the gas-phase silylation MoF5 + Si2H6 → Mo(SiH3)F4 + SiH3F / transition-state theory with Eckart tunneling on ωB97M-V//ωB97X-D3(BJ) (remark: not checked against measurements; part of the path wasn't followed, so the barrier may be higher) / decadic logarithm of the reaction rate constant in cm³ per molecule per second at 100 °C in the high-pressure limit: -19.9 / decadic logarithm of the reaction rate constant in cm³ per molecule per second at 200 °C in the high-pressure limit: -18.9 / decadic logarithm of the reaction rate constant in cm³ per molecule per second at 300 °C in the high-pressure limit: -18.2 / decadic logarithm of the reaction rate constant in cm³ per molecule per second at 400 °C in the high-pressure limit: -17.7
amorphous multicomponent oxide with In, Ga and Zn cations in a mole ratio of 1:3:2, Zn atom (neighbours O at 1.92, 1.94, 1.95 and 2.08 Å; nearest metal Zn at 2.80 Å; 2.45 Å from the defect) at interstitial H (charge 0; as H on metal; nearest metals Zn at 1.9 Å, Zn at 2.5 Å, Ga at 2.5 Å, Zn at 2.7 Å and Ga at 3.0 Å) / LAK on r2SCAN geometries (remark: a learned potential made the glass; the structure isn't a minimum in HSE06; the isotropic part lacks core polarization; this form is never the stable one in HSE06) / a$_{iso}$(⁶⁷Zn): -10.0 MHz / ⁶⁷Zn hyperfine principal value (smallest in magnitude): -9.1 MHz / principal ⁶⁷Zn hyperfine coupling constant of intermediate magnitude: -10.3 MHz / largest-magnitude ⁶⁷Zn A-tensor principal component: -10.5 MHz
neutral Co atom interacting with a neutral Ge atom in vacuum, pair energy minus the sum of the isolated-atom energies, lowest state found / scalar-relativistic LDA (remark: not checked against measurements) / pair potential V(r) at r = 2 Å: -4.153 eV
O-deficient site (V_O) with added F close to the a-Al$_{2}$O$_{3}$/a-In$_{3}$GaZn$_{2}$O$_{8}$ interface, z = 0.6 Å into amorphous In$_{3}$GaZn$_{2}$O$_{8}$, with z = 0 at interface 2 / DFT (r2SCAN) (remark: one site in one model; a lower structure may be missing; not checked against measurements) / passivation reaction energy at the midgap Fermi level of amorphous In$_{3}$GaZn$_{2}$O$_{8}$, chemical potential set by F$_{2}$ molecules (negative if exothermic): -4.85 eV / ΔE of the reaction defect + HF → passivated defect + 1/2 H$_{2}$ at E$_{F}$ = midgap of amorphous In$_{3}$GaZn$_{2}$O$_{8}$ (ΔE < 0 exothermic): -2.03 eV
Co (Fm-3m), free-standing 1.21 nm thick (100) film, 7 atomic layers, 300 K, current along [011] / DFT (PBEsol) (remark: not checked against measurements) / ballistic electrical conductance per unit width with a rigid -0.2 eV shift of the Fermi level: 23.3 G₀/nm / ballistic electrical conductance per unit width with a rigid -0.1 eV shift of the Fermi level: 22.9 G₀/nm / ballistic electrical conductance per unit width with a rigid +0.1 eV shift of the Fermi level: 22.2 G₀/nm / ballistic electrical conductance per unit width with a rigid +0.2 eV shift of the Fermi level: 24.5 G₀/nm
Si(100)-(2×1), with one NH2 and one H on each dimer, and every NH2 on the same side of the row, Cl atom (in ClMoO2; bonded to Mo) of the adsorbed product of the step N-H* + MoO2Cl2 → N-MoO2Cl* + HCl, coverage 0.85 per nm² / HSE06 ΔSCF on r2SCAN+rVV10 geometries (remark: not checked against measurements; the product may have lower forms; less sure, as electrons probably drifted into a level that the hole pulls down) / Cl 2p3/2 CLS vs. Mo-bonded Cl in gas-phase MoO$_{2}$Cl$_{2}$: -2.84 eV
GaN (0001) face with adsorbed chlorine (Cl/top-layer Ga atomic ratio = 0.75), surface N atom (bonded to 4 Ga; 2.8 Å below the surface's top heavy atom; one of 12 alike) / r2SCAN ΔSCF on r2SCAN+rVV10 geometries (remark: its lab check passed, but had no case like this; the slab has an unscreened polarization field; the slab's own field lowers the top's lines by roughly 0.2 eV against the substrate's) / N 1s chemical shift referenced to the substrate's own N 1s line: -0.05 eV / ΔBE_initial(N 1s) vs. substrate peak: -0.12 eV
cation-codoped polar orthorhombic Hf$_{0.5}$Zr$_{0.5}$O$_{2}$ containing Al (6.25% of cation sites) and Ta (6.25% of cation sites), stress-free, Hf$_{14}$Zr$_{14}$Al$_{2}$Ta$_{2}$O$_{64}$ SQS supercell, one configuration / r2SCAN+rVV10 / average QTAIM atomic charge of Al: 2.60 e / average QTAIM atomic charge of Hf: 2.73 e / average QTAIM atomic charge of Zr: 2.69 e / average QTAIM atomic charge of Ta: 3.04 e / average QTAIM atomic charge of O: -1.36 e